Simulation summary

r2SCAN predicts that As4Ca2NbNi3 in C222 has a mean density of states in a window of roughly ±0.4 eV centred on E_F of 0.468 states/eV per atom.